DFT results

orthorhombic HgZn2Te3 (space group Imm2, orthorhombic) by HSE06+D3 → theoretical band gap 1.51 eV
tetragonal Tb2HfAl9 (space group P4/mmm, tetragonal) by r2SCAN (remark: 4f moments left out) → magnetization M 0.00 Bohr magnetons per atom
TiAs2 (space group Pnnm), (100) surface by the study of adsorption in HSE06 (starting from r²SCAN's structures) → hybrid-DFT (HSE06) adsorption energy for *O -0.923 eV
hexagonal Nb3Te4 (space group P63/m, hexagonal), (10-10) surface by r2SCAN → hydrogen adsorption energy minus nitrogen adsorption energy with the r2SCAN meta-GGA functional 0.974 eV
Nd3BiO6 (space group Ia-3) by r2SCAN → V/N 17.2 A^3/atom
cubic Pd2MnIn (space group Fm-3m, cubic), (110) surface by r2SCAN → specific surface energy 1.20 J/m²
orthorhombic Mg2Rh3Al (space group Cmmm, orthorhombic) by r2SCAN → V/N 14.1 A^3/atom
Ga2AsS (space group P4/mmm), (103) surface by r2SCAN → specific surface energy 0.33 J/m²
Cd5Te4S (space group I-4) by r²SCAN+rVV10 → bulk modulus B 46 GPa
NaGdMgWO6 (space group P21) by r²SCAN (on a learned potential's structures, which DFT didn't relax again where its forces were small, with any size correction from that potential's own relaxations) → E_m (H_i, lowest-barrier path) 0.526 eV
rhombohedral Sc7Al8WF48 (space group R-3, rhombohedral), (01-12) surface by r2SCAN → specific surface energy 0.79 J/m²
triclinic ZrMoO4 (space group P-1, triclinic) by r²SCAN+rVV10 → formation energy from the elements -2.85 eV/atom
triclinic C18F16 (space group P-1, triclinic) by r²SCAN+rVV10 → crystal density 2.15 g/cc, E_hull (compound itself excluded from the hull) 340 meV per atom, cohesive energy 5.36 eV/atom
monoclinic Mg2HgSe3 (space group Cc, monoclinic) by G0W0 from r²SCAN (with r²SCAN's spin-orbit coupling added) → theoretical min. direct gap (G0W0, incl. SOC) 2.60 eV, theoretical G₀W₀+SOC gap difference E_g(direct) − E_g(fundamental) 0.00 eV
cubic MgAu7 (space group Fm-3m, cubic), (111) surface by r²SCAN+rVV10 → specific surface energy 1.17 J/m²
monoclinic Mg3Hg2Se5 (space group C2, monoclinic) by G0W0 from r²SCAN (with r²SCAN's spin-orbit coupling added) → theoretical min. direct gap (G0W0, incl. SOC) 2.33 eV, theoretical G₀W₀+SOC gap difference E_g(direct) − E_g(fundamental) 0.00 eV